Simulation summary

Task: estimate the r2SCAN+rVV10 result for AlMe2Cl adsorbed on bare β-Ga2O3(010) (undissociated, 0.73 molecules/nm²) (remark: the surface is metastable, as it has a lower form; at best metastable, as a reacted form is lower in r2SCAN+rVV10).
Answer: shortest bond from adsorbate Cl to surface Ga 2.28 Å, shortest bond from adsorbate C to surface Ga 2.07 Å, shortest bond from adsorbate Al to surface O 1.79 Å, largest change in Al-C bond length on adsorption 0.346 Å and largest change in Al-Cl bond length on adsorption 0.292 Å

Q: What does r2SCAN+rVV10 give for HCl adsorbed on a bare GaP(110) slab (undissociated, 0.80 molecules/nm²) (remark: at best metastable, as a reacted form is lower in r2SCAN+rVV10)?
A: The shortest bond from adsorbate Cl to surface Ga is 2.76 Å and the largest change in Cl-H bond length on adsorption is 0.010 Å.